Calculated properties

Task: estimate the r²SCAN+rVV10 result for TcClF3 (P4_2/mnm, No. 136).
Answer: average volume per atom 17.7 Å3/atom

Q: What does r²SCAN give for Ga2B3 (P-3, No. 147)?
A: The average volume per atom is 11.9 Å3/atom.